Simulation summary

crystal & space group & theory & result \\
\hline
Cs2NaTlBi2 & Ibam & r2SCAN+rVV10 & average atomic basin volume of cesium from Bader analysis 44.1 Å³; average atomic basin volume of sodium from Bader analysis 11.3 Å³; average atomic basin volume of thallium from Bader analysis 31.0 Å³; average atomic basin volume of bismuth from Bader analysis 57.8 Å³ \\
KBaHI2 & P4/nmm & r2SCAN+rVV10 & average atomic basin volume of potassium from Bader analysis 21.9 Å³; average atomic basin volume of barium from Bader analysis 28.0 Å³; average atomic basin volume of hydrogen from Bader analysis 12.4 Å³; average atomic basin volume of iodine from Bader analysis 54.0 Å³ \\
ScVGe & P4/nmm & r2SCAN & average atomic basin volume of scandium from Bader analysis 11.9 Å³; average atomic basin volume of vanadium from Bader analysis 13.1 Å³; average atomic basin volume of germanium from Bader analysis 26.1 Å³ \\
V7W2Mo2 & C2/m & r2SCAN & average atomic basin volume of vanadium from Bader analysis 11.4 Å³; average atomic basin volume of tungsten from Bader analysis 20.0 Å³; average atomic basin volume of molybdenum from Bader analysis 18.0 Å³ \\
Fe2NiAuN & P4/mmm & r2SCAN & average atomic basin volume of iron from Bader analysis 9.7 Å³; average atomic basin volume of nickel from Bader analysis 10.3 Å³; average atomic basin volume of gold from Bader analysis 20.1 Å³; average atomic basin volume of nitrogen from Bader analysis 8.7 Å³ \\
PdSe2S4Br2 & P-1 & r2SCAN+rVV10 & average atomic basin volume of palladium from Bader analysis 19.2 Å³; average atomic basin volume of selenium from Bader analysis 21.9 Å³; average atomic basin volume of sulfur from Bader analysis 24.8 Å³; average atomic basin volume of bromine from Bader analysis 32.9 Å³ \\
Mg8AgAu2 & C2/m & r2SCAN & average atomic basin volume of magnesium from Bader analysis 9.4 Å³; average atomic basin volume of silver from Bader analysis 51.1 Å³; average atomic basin volume of gold from Bader analysis 51.7 Å³ \\
ZnNiPtO4 & Imma & r2SCAN+U & average atomic basin volume of zinc from Bader analysis 11.1 Å³; average atomic basin volume of nickel from Bader analysis 8.5 Å³; average atomic basin volume of platinum from Bader analysis 12.3 Å³; average atomic basin volume of oxygen from Bader analysis 11.2 Å³ \\
SrV2As2 & I4/mmm & r2SCAN & average atomic basin volume of strontium from Bader analysis 19.2 Å³; average atomic basin volume of vanadium from Bader analysis 12.9 Å³; average atomic basin volume of arsenic from Bader analysis 29.1 Å³ \\
RbRuBrCl6 & P1 & r2SCAN+rVV10 & average atomic basin volume of rubidium from Bader analysis 27.2 Å³; average atomic basin volume of ruthenium from Bader analysis 12.5 Å³; average atomic basin volume of bromine from Bader analysis 31.6 Å³; average atomic basin volume of chlorine from Bader analysis 29.1 Å³ \\
EuPdAt4O12 & C2 & r2SCAN & average atomic basin volume of europium from Bader analysis 17.1 Å³; average atomic basin volume of palladium from Bader analysis 17.9 Å³; average atomic basin volume of astatine from Bader analysis 16.3 Å³; average atomic basin volume of oxygen from Bader analysis 13.8 Å³ \\
Pd4Pt3Zn2 & C2/m & r2SCAN & average atomic basin volume of palladium from Bader analysis 14.8 Å³; average atomic basin volume of platinum from Bader analysis 17.3 Å³; average atomic basin volume of zinc from Bader analysis 10.4 Å³ \\
C14H8Cl2N2O2 & P21/c & r2SCAN+rVV10 & average atomic basin volume of carbon from Bader analysis 9.8 Å³; average atomic basin volume of hydrogen from Bader analysis 6.0 Å³; average atomic basin volume of oxygen from Bader analysis 18.3 Å³; average atomic basin volume of nitrogen from Bader analysis 13.9 Å³; average atomic basin volume of chlorine from Bader analysis 28.3 Å³ \\
MgCo3Ru3P4 & P-6m2 & r2SCAN & average atomic basin volume of magnesium from Bader analysis 5.4 Å³; average atomic basin volume of cobalt from Bader analysis 9.7 Å³; average atomic basin volume of ruthenium from Bader analysis 15.9 Å³; average atomic basin volume of phosphorus from Bader analysis 13.7 Å³ \\
Rb3TlO2 & Pmmn & r2SCAN+rVV10 & average atomic basin volume of rubidium from Bader analysis 28.5 Å³; average atomic basin volume of thallium from Bader analysis 39.7 Å³; average atomic basin volume of oxygen from Bader analysis 18.4 Å³ \\
Nb6CoAl & Pm-3 & r2SCAN & average atomic basin volume of niobium from Bader analysis 17.1 Å³; average atomic basin volume of cobalt from Bader analysis 16.7 Å³; average atomic basin volume of aluminum from Bader analysis 15.2 Å³ \\
ordered NiIn0.2Al0.8 & P4/mmm & r2SCAN & average atomic basin volume of nickel from Bader analysis 16.9 Å³; average atomic basin volume of indium from Bader analysis 16.2 Å³; average atomic basin volume of aluminum from Bader analysis 5.9 Å³ \\
Na3InV2O8 & C2/m & r2SCAN & average atomic basin volume of sodium from Bader analysis 8.7 Å³; average atomic basin volume of indium from Bader analysis 11.6 Å³; average atomic basin volume of vanadium from Bader analysis 7.6 Å³; average atomic basin volume of oxygen from Bader analysis 16.5 Å³ \\
Rb2Bi(ClO4)5 & P-1 & r2SCAN & average atomic basin volume of rubidium from Bader analysis 26.9 Å³; average atomic basin volume of bismuth from Bader analysis 16.9 Å³; average atomic basin volume of chlorine from Bader analysis 5.3 Å³; average atomic basin volume of oxygen from Bader analysis 16.3 Å³ \\
Ta6VPt & Pm-3 & r2SCAN & average atomic basin volume of tantalum from Bader analysis 16.9 Å³; average atomic basin volume of vanadium from Bader analysis 13.1 Å³; average atomic basin volume of platinum from Bader analysis 23.0 Å³ \\
Nb2Ru5SiB2 & P4/mbm & r2SCAN & average atomic basin volume of niobium from Bader analysis 12.4 Å³; average atomic basin volume of ruthenium from Bader analysis 15.0 Å³; average atomic basin volume of silicon from Bader analysis 10.7 Å³; average atomic basin volume of boron from Bader analysis 7.2 Å³ \\
Pd5Se & Cmmm & r2SCAN & average atomic basin volume of palladium from Bader analysis 15.2 Å³; average atomic basin volume of selenium from Bader analysis 16.1 Å³ \\
FrPt(SO4)2 & P-1 & r2SCAN & average atomic basin volume of francium from Bader analysis 39.0 Å³; average atomic basin volume of platinum from Bader analysis 21.3 Å³; average atomic basin volume of sulfur from Bader analysis 3.7 Å³; average atomic basin volume of oxygen from Bader analysis 16.2 Å³ \\
K3CmBr6 & P21/c & r2SCAN+rVV10 & average atomic basin volume of potassium from Bader analysis 22.1 Å³; mean atomic basin volume of curium from Bader analysis 20.0 Å³; average atomic basin volume of bromine from Bader analysis 44.1 Å³ \\
Sc3Mg3PdPt2 & P-62m & r2SCAN & average atomic basin volume of scandium from Bader analysis 12.1 Å³; average atomic basin volume of magnesium from Bader analysis 6.6 Å³; average atomic basin volume of palladium from Bader analysis 39.2 Å³; average atomic basin volume of platinum from Bader analysis 37.4 Å³ \\
Zr5Sb & Cmmm & r2SCAN & average atomic basin volume of zirconium from Bader analysis 20.9 Å³; average atomic basin volume of antimony from Bader analysis 31.5 Å³ \\
Cu15Zn & P4/mmm & r2SCAN & average atomic basin volume of copper from Bader analysis 11.6 Å³; average atomic basin volume of zinc from Bader analysis 11.6 Å³ \\
Y5Ir2Au & I4/mcm & r2SCAN & average atomic basin volume of yttrium from Bader analysis 18.0 Å³; average atomic basin volume of iridium from Bader analysis 32.5 Å³; average atomic basin volume of gold from Bader analysis 40.8 Å³ \\
C4H5O3F3 & C2 & r2SCAN+rVV10 & average atomic basin volume of carbon from Bader analysis 5.7 Å³; average atomic basin volume of hydrogen from Bader analysis 4.3 Å³; average atomic basin volume of oxygen from Bader analysis 16.4 Å³; average atomic basin volume of fluorine from Bader analysis 14.7 Å³ \\
EuFe2Al8 & Pbam & r2SCAN & average atomic basin volume of europium from Bader analysis 19.5 Å³; average atomic basin volume of iron from Bader analysis 29.8 Å³; average atomic basin volume of aluminum from Bader analysis 12.7 Å³ \\
DBTTF & Cc & r2SCAN+rVV10 & average atomic basin volume of carbon from Bader analysis 10.7 Å³; average atomic basin volume of hydrogen from Bader analysis 6.6 Å³; average atomic basin volume of sulfur from Bader analysis 25.3 Å³ \\
Mg2VWO6 & P1 & r2SCAN+U & average atomic basin volume of magnesium from Bader analysis 4.7 Å³; average atomic basin volume of vanadium from Bader analysis 8.1 Å³; average atomic basin volume of tungsten from Bader analysis 9.7 Å³; average atomic basin volume of oxygen from Bader analysis 13.0 Å³ \\